Calculations on gaseous Si(O)H2 (name: dihydridooxosilicon) with binary-encounter-Bethe (BEB) theory on Hartree-Fock orbitals with an ωB97M-V threshold (remark: not checked against measurements) yield a total electron-impact ionization cross section at 12 eV of 0.102 Å², a total electron-impact ionization cross section at 15 eV of 0.560 Å², a total electron-impact ionization cross section at 20 eV of 1.72 Å², a total electron-impact ionization cross section at 30 eV of 3.48 Å², a total electron-impact ionization cross section at 50 eV of 4.89 Å² and a total electron-impact ionization cross section at 70 eV of 5.22 Å².